Simulation summary

| formula | symmetry | system | method | result |
|---|---|---|---|---|
| rhombohedral PtAu2AgIn2 | R3m, rhombohedral | at 4.5 GPa | DFT-PBEsol | computed bandgap 0.00 eV |
| LaRhH6 | R-3m | - | MACE-MPA-0 (machine-learned potential) | lowest ω_opt(Γ) (< 0 if imaginary) 66.47 cm-1 |